With r²SCAN, we obtain for ZrFe4Ge6 (I-42m) a mean Bader charge (Zr) of 1.65 e, a mean Bader charge (Fe) of -0.22 e and a mean Bader charge (Ge) of -0.13 e. With r²SCAN, we obtain for La2Mg3Sn2 (C2/m, #12) a formation energy of -0.5 eV/atom. With r²SCAN, we obtain for Ba2YPdO6 (Fm-3m, #225) a shear modulus of 75.0 GPa, a Young's modulus of 191 GPa, a Poisson ratio of 0.27, a density of 6.47 g/cm³, a hydrostatic bulk modulus of 141 GPa and a universal anisotropy index of 0.36. Calculations on CaCoSi4O10 (Ccce, #68) with r2SCAN+U yield an electron mass (along c) of 2.2 m_e, an electron mass (along a) of 2.6 m_e and an electron mass (along b) of 4.3 m_e. With r²SCAN, we obtain for TiVCrFe (P4mm) a permittivity at 633 nm (ε1) of 6.6 and a permittivity at 633 nm (ε2) of 23. With r2SCAN+rVV10, we obtain for AuSnTe4 (P2/m, #10) a reflectance (450 nm) of 38 %, a reflectance (550 nm) of 40 %, a reflectance (633 nm) of 42 % and a reflectance (650 nm) of 42 %. Calculations on La6CrGe2S14 (P1, #1) with r2SCAN shifted to the HSE06 gap yield a computed onset above band gap of 0.12 eV, an onset of direct absorption at 10 per μm of 4.05 eV, a direct absorption at 589 nm of 1.4 per μm and an efficiency of an ideal solar cell 0.5 μm thick by direct absorption of 18.5 %. With r²SCAN, we obtain for SrZnAl (Pnma) a mean Bader basin volume (Sr) of 20.2 Å³, a mean Bader basin volume (Zn) of 27.1 Å³ and a mean Bader basin volume (Al) of 25.3 Å³. Calculations on K3ClF6 (P21/c, #14) with r²SCAN yield a hole mass (at 2° from a) of 14 m_e. With r²SCAN, we obtain for Zr2NH2 (P-3m1, #164) a mean Bader basin volume (Zr) of 12.9 Å³, a mean Bader basin volume (N) of 12.5 Å³ and a mean Bader basin volume (H) of 6.5 Å³. Calculations on iron(III) metaphosphate (P-1, #2) with r2SCAN+U shifted to the HSE06 gap yield an onset of direct absorption at 1 per μm of 3.50 eV, a computed onset above band gap of 0.07 eV, an onset of direct absorption at 10 per μm of 3.56 eV, a direct absorption at 589 nm of 0.00 per μm and an efficiency of an ideal solar cell 0.5 μm thick by direct absorption of 1.3 %. Calculations on PdZr3S6 (R-3, #148) with r²SCAN yield a plasma frequency of 0.97 eV, a rms Fermi velocity of 2.60 ×10⁵ m/s, a resistivity times mean free path of 145 ×10⁻¹⁶ Ω m², a lowest plasma frequency of 0.85 eV, a highest plasma frequency of 1.17 eV and a resistivity times mean free path along best axis of 103 ×10⁻¹⁶ Ω m². Calculations on CuZnPu2O8 (Cmmm) with r²SCAN yield an electron density of states mass of 1.7 m_e, an effective density of conduction states at 300 K of 5.4e+19 per cm³, a distance to the next conduction band of its spin of 0.49 eV, a distance to the conduction bottom of the other spin of 1.13 eV, a hole mass of 2.5 m_e and a hole density of states mass of 4.5 m_e. Calculations on NiScGaO4 (Imma, #74) with r2SCAN+U shifted to the HSE06 gap yield a refractive index at 589 nm (along a) of 1.99, a refractive index at 589 nm (along b) of 2.02 and a refractive index at 589 nm (along c) of 2.01. With r2SCAN+rVV10, we obtain for InGeTe3 (P-31m, #162) a bulk modulus of 27 GPa. With r²SCAN, we obtain for LaRh3Sn2 (P6/mmm) a states at the Fermi level per eV per atom of its element (La 5d) of 0.51, a states at the Fermi level per eV per atom of its element (La 4f) of 0.050, a states at the Fermi level per eV per atom of its element (Rh 4d) of 0.31, a states at the Fermi level per eV per atom of its element (Sn 5s) of 0.053 and a states at the Fermi level per eV per atom of its element (Sn 5p) of 0.32.